{"compound": "clean (0001) surface of ruthenium", "system": "surface Ru atom (bonded to 9 Ru, and to Ta of the adsorbate; level with the adsorbate-free surface's top heavy atom) beside intact adsorbed Ta(NtBu)(NEt2)3, adsorbate coverage of 0.63 per nm²", "method": "r2SCAN ΔSCF on r2SCAN+rVV10 geometries", "remark": "its lab check passed, but had no case like this", "Ru 3d5/2 binding energy (referenced to the Fermi level, calibrated to one measured line) [eV]": 279.60, "Ru 3d5/2 BE shift from the substrate signal [eV]": -0.40, "initial-state Ru 3d5/2 chemical shift referenced to the substrate signal [eV]": -0.45, "final-state term of ΔEB(Ru 3d5/2) relative to the substrate peak [eV]": 0.05}